Crystal	Space group	Functional	Remark	Result
Y$_2$PdPt$_3$Ga$_4$	P$\bar{4}$m2	DFT (r2SCAN)	-	energy width ΔE of the hyperbolic window 0.00 eV; average interband contribution to Im(ε) in the 800–2500 nm range 47
TaMoZn$_4$	F$\bar{4}$3m	DFT (r2SCAN)	-	R(450 nm) 53 %; R(550 nm) 53 %; R(633 nm) 50 %; R(650 nm) 50 %
Sc$_2$Ir$_3$Al	Cmmm	DFT (r2SCAN)	-	V$_{zz}$ at the Sc nucleus 0.34 ×10²¹ V/m²; η$_Q$(Sc) 0.26; magnitude of the Sc quadrupole coupling constant 1.80 MHz; highest ν$_{NQR}$(Sc) 0.383 MHz; V$_{zz}$ at the Al nucleus 0.87 ×10²¹ V/m²; η$_Q$(Al) 0.89
BaSrIn2Sn2	P63/mmc	DFT (r2SCAN)	-	colour parameter L* 79; color coordinate a* 0.00; b* 2; CIELAB chroma C* 2
Ca3Ir4Ge4	I-43m	DFT (r2SCAN)	-	shear modulus 45.0 GPa; Young's modulus (Y) 121 GPa; Poisson's ratio ν 0.35; density 8.99 g/cm^3; bulk modulus of elasticity 132 GPa; universal anisotropy 0.00
Li2UCl5	Pmmn	r2SCAN+U	-	formation energy per atom -2.13 eV atom⁻¹
Sr$_3$Ru$_2$Sn$_7$	Cmmm	DFT (r2SCAN)	-	V/N 26.7 Å³ per atom
Ag$_8$Se	I4/mmm	DFT (r2SCAN)	-	formation energy per atom 0.00 eV atom⁻¹
Ca$_2$Pd$_{12}$P$_7$	P$\bar{3}$	DFT (r2SCAN)	-	mean Bader effective charge Q$_B$ of Ca 1.43 e; mean Bader effective charge Q$_B$ of Pd -0.09 e; mean Bader effective charge Q$_B$ of P -0.25 e
ErPS	Pnma	DFT (r2SCAN)	4f levels left out	bandgap pressure coefficient α$_P$ -58.9 meV/GPa; calculated volume deformation potential of the band gap a$_V$ 5.33 eV; calculated volume deformation potential of the minimum direct band gap 5.23 eV; bulk modulus of elasticity 90.5 GPa
CeYGeCl2	P3m1	r2SCAN+rVV10	One compound that might be among its lowest competing phases, CeY4Ge4 (structure by analogy, space group P2_12_12_1, with 36 atoms in its primitive cell), went uncalculated, so the energy above the hull may be too low	hull distance 18 meV atom⁻¹
Zr2MnRh	Fm-3m	DFT (r2SCAN)	-	σ$_{abs}$/V for a small spherical nanoparticle in water at λ = 400–700 nm 19 μm²/μm³; σ$_{abs}$/V for a small spherical nanoparticle in water at λ = 700–1350 nm 4.8 μm²/μm³
C18H15AgN4O4	P-1, triclinic	r2SCAN+rVV10	-	avg. Bader vol. (Ag) 22.2 Å3; avg. Bader vol. (C) 9.3 Å3; avg. Bader vol. (O) 17.5 Å3; avg. Bader vol. (N) 12.0 Å3; avg. Bader vol. (H) 5.9 Å3
CeRuSi2	P21/m	DFT (r2SCAN)	-	DOS at the Fermi level 0.58 per eV per atom
CoZrBr$_6$	C2/c	r2SCAN+U+rVV10	-	CB effective mass m$_n$* within the layers 5.6 m₀; conduction-band density-of-states effective mass 7.7 m₀; effective density of states at the conduction band edge at 300 K 5.3e+20 cm^-3; energy of the next same-spin conduction band above the lowest conduction band 0.15 eV; effective mass (holes) 3.9 m₀; in-plane hole effective mass 2.8 m₀
C$_{32}$H$_{26}$O$_2$	P$\bar{1}$	r2SCAN+rVV10	-	formation energy per atom -0.04 eV atom⁻¹
Sr$_2$AgZn$_4$Ga$_3$	P$\bar{4}$m2	DFT (r2SCAN)	-	R(450 nm) 56 %; R(550 nm) 65 %; R(633 nm) 61 %; R(650 nm) 60 %
barium calcium magnesium antimonide (BaCaMgSb2)	Cmc21	r2SCAN+rVV10	-	stiffness coefficient c$_{44}$ 18.3 GPa; stiffness coefficient c$_{55}$ 26.8 GPa; stiffness coefficient c$_{66}$ 38.4 GPa
Sm$_2$Ru$_5$Ga$_9$	I4/mmm	DFT (r2SCAN)	-	imaginary part of the dielectric constant due to interband transitions at 0.5 eV 11; imaginary part of the dielectric constant due to interband transitions at 0.75 eV 14; imaginary part of the dielectric constant due to interband transitions at 1 eV 20; imaginary part of the dielectric constant due to interband transitions at 1.25 eV 32; imaginary part of the dielectric constant due to interband transitions at 1.5 eV 25; imaginary part of the dielectric constant due to interband transitions at 2 eV 18
SrLa$_4$Al$_5$	P4/mmm	DFT (r2SCAN)	-	stiffness coefficient c$_{11}$ 61.6 GPa; stiffness coefficient c$_{12}$ 34.0 GPa; stiffness coefficient c$_{13}$ 39.9 GPa; stiffness coefficient c$_{33}$ 60.3 GPa; stiffness coefficient c$_{44}$ 46.5 GPa; stiffness coefficient c$_{66}$ 49.4 GPa
Nb$_4$SiC$_3$	P6$_3$/mmc	DFT (r2SCAN)	-	number of electrons in occupied 4d states per Nb atom 4.0; number of electrons in occupied 3p states per Si atom 2.7; occupied Si 3p band center relative to the Fermi level -3.54 eV; number of electrons in occupied 2p states per C atom 3.2; occupied C 2p band center relative to the Fermi level -4.67 eV
Mg$_2$Pd$_4$AuBi	R$\bar{3}$m	DFT (r2SCAN)	-	ω$_p$ 4.88 eV; Fermi-surface rms average of v$_F$ 6.65 ×10⁵ m/s; ρλ 14.3 ×10⁻¹⁶ Ω m²; minimum plasma frequency 3.85 eV; maximum plasma frequency 5.33 eV; ρ × λ (best axis) 12.3 ×10⁻¹⁶ Ω m²
Ca2Mn(AsO4)2·2H2O	P21/c	r2SCAN+U	-	avg. Bader vol. (Ca) 11.9 Å3; avg. Bader vol. (Mn) 10.1 Å3; avg. Bader vol. (H) 1.4 Å3; avg. Bader vol. (As) 7.8 Å3; avg. Bader vol. (O) 15.1 Å3
Sr$_2$Ir$_3$CuSn$_4$	P$\bar{4}$m2	DFT (r2SCAN)	-	magnitude of the Cu quadrupole coupling constant 15.6 MHz; highest ν$_{NQR}$(Cu) 7.82 MHz